When an O atom (bonded to 2 Ga and 1 Zn; 3.05 Å from the defect) at an O vacancy (charge 0; the missing O was bonded to 1 In, 1 Ga and 1 Zn; nearest metals Zn at 1.7 Å, In at 1.7 Å, Ga at 2.8 Å, In at 3.1 Å and Ga at 3.3 Å) in amorphous InGaZnO4 of low density (5.24 g/cm³) is calculated with HSE06 on r2SCAN geometries (remark: such values missed their lab check; a learned potential made the glass), the quadrupole coupling C_Q of ¹⁷O is 5.27 MHz.